OH-terminated amorphous Al2O3 (7.2 OH nm⁻²), reaction SiH2Cl2 → SiH2Cl* + Cl*, cell footprint 1.11 nm² by ωB97M-V//r2SCAN+rVV10 (remark: not checked against measurements; a product has no bond to the surface, and might desorb; one patch of a glass that a learned potential made; other bonds change too; the slab has a lower form) → reaction energy to the adsorbed products, relative to the separated reactants -1.04 eV
NH2* → NH* + H* step on an Mo(110) surface pre-dosed with 7.1 NH per nm², 1.12 nm² of surface per periodic cell by r2SCAN+rVV10//rev-vdW-DF2 (remark: not checked against measurements; the layer rearranges into a higher form than its reference, and a lower one may exist; the layer has a lower arrangement that the search missed; the search may have missed a lower arrangement of the layer) → energy of reaction with all species adsorbed separately -0.62 eV